Q: What does DFT (LDA) give for ordered Ge0.5Si0.5O2 (C2) (remark: doubtful)?
A: The m_h* (harmonic average over directions) is 3.631 m_0.

Task: estimate the DFT-PBEsol result for Ga2InN3 (C222_1).
Answer: m_h* (harmonic average over directions) 0.249 m_0

Task: estimate the PBE+U result for CuPb2TeO6 (I4/m) (+2% (001) biaxial strain, out-of-plane dimension fixed) (remark: doubtful).
Answer: m_h* (harmonic average over directions) 0.812 m_0

Task: estimate the DFT-PBE result for a sheet of GeSb2Se2Te2 (+1.5% equibiaxial in-plane strain).
Answer: m_h* (harmonic average over directions) 2.883 m_0

Q: What does DFT-PBE give for rutile stannic oxide (P4_2/mnm) (+1% (001) biaxial strain)?
A: The m_h* (harmonic average over directions) is 1.491 m_0, the ΔE vs. the undeformed cell is 1.821 meV/atom and the average in-plane stress (tensile positive) is 2.545 GPa.

Task: estimate the rev-vdW-DF2 result for ordered SnS0.75Se0.25 (Imm2) (remark: doubtful: the gap is so narrow that the bands may be inverted).
Answer: m_h* (harmonic average over directions) 0.112 m_0

Q: What does DFT-PBEsol give for ordered In0.5Ga0.5N (Cm) (ε = -1.5% along [010], all other strain components zero) (remark: doubtful: the gap is so narrow that the bands may be inverted)?
A: The m_h* (harmonic average over directions) is 0.160 m_0.

Task: estimate the DFT-PBE result for a sheet of PbSnO2 (+1% uniaxial strain in its plane, at right angles to a shortest lattice vector) (remark: doubtful).
Answer: m_h* (harmonic average over directions) 3.972 m_0

Q: What does DFT-PBEsol give for AlBiO3 (R3m)?
A: The m_h* (harmonic average over directions) is 1.387 m_0.

Q: What does DFT-PBEsol give for NaK5S3 (P-62m) (remark: doubtful)?
A: The m_h* (harmonic average over directions) is 0.839 m_0.

Task: estimate the DFT-PBEsol result for AlBiSc2O6 (P-6m2).
Answer: m_h* (harmonic average over directions) 0.924 m_0

Q: What does DFT-PBEsol give for titanium orthosilicate (P2) (-0.5% (001) biaxial strain) (remark: doubtful)?
A: The m_h* (harmonic average over directions) is 2.159 m_0.

Task: estimate the DFT-PBE result for Zn5CdS5Se (P3m1).
Answer: m_h* (harmonic average over directions) 0.417 m_0, VRH shear modulus G 28.22 GPa, E_Hill 73.82 GPa, elastic stiffness c11 102.8 GPa and elastic stiffness c12 47.65 GPa

Q: What does DFT-r2SCAN give for AlGa2ScO6 (R3) (R3 atomic arrangement with 54% mixed pairs) (remark: doubtful)?
A: The m_h* (harmonic average over directions) is 2.215 m_0.

Q: What does PBE+D3(BJ) give for a sheet of Sb2SSeI2 (-3% equibiaxial in-plane strain) (remark: doubtful)?
A: The m_h* (harmonic average over directions) is 0.891 m_0.

Task: estimate the DFT-PBE result for hexagonal lithium iodide (-2.25% (0001) biaxial strain, out-of-plane dimension fixed).
Answer: m_h* (harmonic average over directions) 0.912 m_0